DFT results

1. bare Rh(111), surface Rh atom (bonded to 9 Rh, and to Cl of the adsorbate; level with the adsorbate-free surface's top heavy atom; one of 4 alike) beside reacted NbCl5 (split into Cl4Nb (on Rh) and Cl (on Rh)), coverage 1.01 per nm²: PBEsol ΔSCF on r²SCAN+rVV10 geometries (remark: its lab check passed, but had no case like this; other products may be lower) binding energy Eb of the rhodium 3d5/2 level with respect to the Fermi energy after calibration to one experimental line 306.91 eV, EB(Rh 3d5/2) − EB(substrate Rh 3d5/2) -0.31 eV
2. gas-phase dissociation MnMe(CO)2⁻ → MnMe(CO)⁻ + CO: ωB97M-V//ωB97X-D3(BJ) (remark: not checked against measurements; spin-contaminated) ΔE of dissociation at 0 K 0.96 eV
3. interstitial oxygen in low-density amorphous InGaZnO4 (4.75 g/cm³), at a site where it rests at charge 0 as a peroxide ion, with O bonded to Zn at 1.92 Å, In at 2.20 Å, and O bonded to In at 2.14 Å, In at 2.31 Å, Fermi level at the conduction band minimum, against ½O2: HISS (remark: a learned potential made the glass; not checked against measurements, and a related check on crystals missed; a single hole may be bound too weakly; one site in one model; includes a lasting rearrangement of the glass) formation energy in charge state -1 0.10 eV
4. Ti2N [P42/mnm], Ru on Ti's site: PBEsol on r²SCAN geometries (remark: not checked against measurements) solution energy of Ru relative to bulk Ru and bulk Ti 1.94 eV